DFT results

the aqueous oxidation of the Si-P bond of SiH2(OH)-PH2 (a cluster model of phosphorus-doped silicon) by HO2⁻ (3 further explicit waters, etchant at 1 mol/L, multistep oxidation) was studied in LC-ωPBE-D3(BJ)/SMD//B3LYP-D4 (remark: this method missed its lab check), where its effective activation Gibbs energy at 25 °C (maximum rise above the lowest preceding minimum, reactants included) equals 74.4 kJ mol⁻¹ and its log10 of the pseudo-first-order Eyring rate constant per bond in s⁻¹ at 25 °C and 1 mol/L etchant equals -0.2.

Sn–O bond cleavage in Sn(OH)₃-OSn(OH)₃ (a cluster model of SnO₂) by HCl in aqueous solution (3 additional explicit water molecules, 1 M preassociated etchant, incoming ligand binds to the metal first) was studied in ωB97M-V/C-PCM//B3LYP-D4 (remark: this method missed its lab check; the metal has fewer neighbors than in many solids, so may react far more easily than its film; the metal may hold too few waters; ωB97M-V's barriers on metals are below measured ones; forms with a further bridge, which can be much lower, were left out), where its effective activation Gibbs energy at 25 °C (maximum rise above the lowest preceding minimum, reactants included) equals 42.6 kJ mol⁻¹ and its log10 of the Eyring rate constant per bond (s⁻¹) at 25 °C and 1 M preassociated etchant equals 5.3.

Within ωB97M-V/C-PCM//B3LYP-D4, the aqueous reaction Si(NH₂)₂NH(SiH₂NH) (ring cluster model of silicon nitride) + H₃O⁺ with acid hydrolysis of the Si–N bond at Si(NH₂)₂-NH (+3 explicit H2O, 1 M etchant, associative route, 2nd alternative to the lowest route found) (remark: this method missed its lab check; a structure keeps a stray imaginary mode; ωB97M-V's Si-N barriers are far below those from measured etch rates) is found to have an effective activation Gibbs energy at 25 °C (maximum rise above the lowest preceding minimum, reactants included) of 14.1 kJ mol⁻¹.

the aqueous cleavage of the Si-Si bond of Si(AsH2)(SiH3)(OH)-SiH3 (a cluster model of silicon with arsenic) by OH⁻ (with 3 extra explicit water molecules and 1 M etchant, via an associative route) was studied in PBE0-D3(BJ)/SMD//B3LYP-D4 (remark: this method missed its lab check), where its effective activation Gibbs energy at 25 °C (maximum rise above the lowest preceding minimum, reactants included) equals 61.3 kJ mol⁻¹ and its log10 of the pseudo-first-order Eyring rate constant per bond in s⁻¹ at 25 °C and 1 mol/L etchant equals 2.1.

Within PBE0-D3(BJ)/SMD//B3LYP-D4, the aqueous cleavage of the Si-H bond of Si(BH3⁻)(SiH3)(OH)-H (a cluster model of silicon with boron) by HF (with 3 extra explicit water molecules and 1 M etchant, via an associative route) (remark: this method missed its lab check) is found to have an effective activation Gibbs energy at 25 °C (maximum rise above the lowest preceding minimum, reactants included) of 105.6 kJ mol⁻¹ and a log10 of the pseudo-first-order Eyring rate constant per bond in s⁻¹ at 25 °C and 1 mol/L etchant of -5.7.

Within PBE0-D3(BJ)/SMD//B3LYP-D4, the Si–N bond-breaking reaction between H₂PO₄⁻ and a cluster mimicking silicon nitride (Si(OH)₃-NHSiH₃) under aqueous conditions (with 3 extra explicit water molecules and 1 M etchant, via an associative route) (remark: this method missed its lab check; ωB97M-V's Si-N barriers are far below those from measured etch rates) is found to have an effective activation Gibbs energy at 25 °C (maximum rise above the lowest preceding minimum, reactants included) of 60.3 kJ mol⁻¹ and a log10 of the pseudo-first-order Eyring rate constant per bond in s⁻¹ at 25 °C and 1 mol/L etchant of 2.2.

Within ωB97M-V/C-PCM//B3LYP-D4, the aqueous cleavage of the Mo-O bond of MoO2(OH)-OMoO2OH (a cluster model of MoO3) by acetic acid (3 further explicit waters, etchant at 1 mol/L, a path on which the metal first binds the new group) (remark: this method missed its lab check; rough, as its top isn't a saddle; B3LYP-D4 and ωB97M-V disagree, so the saddle may be misplaced; the metal has fewer neighbors than in many solids, so may react far more easily than its film; the metal may hold too few waters; ωB97M-V's barriers on metals are below measured ones; forms with a further bridge, which can be much lower, were left out) is found to have an effective activation Gibbs energy at 25 °C (maximum rise above the lowest preceding minimum, reactants included) of 97.6 kJ mol⁻¹ and a log10 of the pseudo-first-order Eyring rate constant per bond in s⁻¹ at 25 °C and 1 mol/L etchant of -4.3.

Within ωB97M-V/C-PCM//B3LYP-D4, the aqueous oxidation of the Si-As bond of Si(OH)3-AsH2 (a cluster model of arsenic-doped silicon) by H2O2 (3 extra explicit H2O, [etchant] = 1 M, multistep oxidation, not the lowest path found) (remark: this method missed its lab check; probably too high, as this functional overestimates saddles with a long O-O bond) is found to have an effective activation Gibbs energy at 25 °C (maximum rise above the lowest preceding minimum, reactants included) of 127.8 kJ mol⁻¹.

the aqueous cleavage of the Si-O bond of Si(OH)-O at a bridgehead of the cage Si(OSiH2O)3SiH (a cluster model of SiO2) by HF (with 3 extra explicit water molecules and 1 M etchant, via an associative route) was studied in ωB97M-V/C-PCM//B3LYP-D4 (remark: this method missed its lab check), where its effective activation Gibbs energy at 25 °C (maximum rise above the lowest preceding minimum, reactants included) equals 67.0 kJ mol⁻¹ and its log10 of the pseudo-first-order Eyring rate constant per bond in s⁻¹ at 25 °C and 1 mol/L etchant equals 1.1.

the wet-etch step in which aqueous OH⁻ and N(CH₃)₄⁺ together break the Si-O bond of the SiO₂ model Si(OH)F₂-OSiH₃ (3 additional explicit water molecules, 1 M preassociated etchant, associative pathway) was studied in r²SCAN-D4/SMD//B3LYP-D4 (remark: this method missed its lab check), where its effective activation Gibbs energy at 25 °C (maximum rise above the lowest preceding minimum, reactants included) equals 49.5 kJ mol⁻¹ and its log10 of the Eyring rate constant per bond (s⁻¹) at 25 °C and 1 M preassociated etchant equals 4.1.

the Si–H bond-breaking reaction of the model silicon cluster SiH₂(SiH₃)-H with OH⁻ in water (with 3 extra explicit water molecules and 1 M etchant, via an associative route) was studied in ωB97M-V/SMD//B3LYP-D4 (remark: this method missed its lab check), where its effective activation Gibbs energy at 25 °C (maximum rise above the lowest preceding minimum, reactants included) equals 64.9 kJ mol⁻¹, its log10 of the pseudo-first-order Eyring rate constant per bond in s⁻¹ at 25 °C and 1 mol/L etchant equals 1.4 and its log k_2 (Eyring, per bond, k_2 in M⁻¹ s⁻¹, 25 °C, infinite dilution) equals 1.4.

Si–C bond scission in Si(OH)₃–CH₃ (low-k SiCOH cluster model) by HF together with H₃O⁺ in water (3 additional explicit water molecules, 1 M preassociated etchant, associative pathway) was studied in r²SCAN-D4/SMD//B3LYP-D4 (remark: this method missed its lab check), where its effective activation Gibbs energy at 25 °C (maximum rise above the lowest preceding minimum, reactants included) equals 142.4 kJ mol⁻¹ and its log10 of the Eyring rate constant per bond (s⁻¹) at 25 °C and 1 M preassociated etchant equals -12.2.